{"formula": "InN cluster model In(NH2)2(NH3)-NHIn(NH2)2(NH3) in the intermediate state of its In–N bond-breaking reaction with HF in water", "case": "3 further explicit waters, etchant at 1 mol/L, a path on which the metal first binds the new group; at this point: with the bond whole and a new group other than water on the metal", "xc": "B3LYP-D4/C-PCM", "length of the In–N bond to the leaving group [Å]": 2.248}
{"formula": "the intermediate in the aqueous cleavage of the In-N bond of In(NH2)2(NH3)-NHIn(NH2)2(NH3) (a cluster model of InN) by HCl", "case": "3 further explicit waters, etchant at 1 mol/L, its parts already together, a path on which the metal first binds the new group; at this point: with the bond whole and a new group other than water on the metal", "xc": "B3LYP-D4/C-PCM", "length of the In–N bond to the leaving group [Å]": 2.232}